Within hybrid DFT (HSE06), C on O's site next to interstitial H in monoclinic HfO2 [P21/c] (on the O site with 3 Hf neighbours at a mean 2.08 Å, net spin 0 μB at charge +1 and 1 μB at charge 0) (remark: it has rearranged away from the named sites; a lower electronic state was found; one charge is never the lowest (negative U); such energies were too low in their lab check) is found to have a Franck-Condon photoionization energy for electron release from charge 0 of 4.91 eV.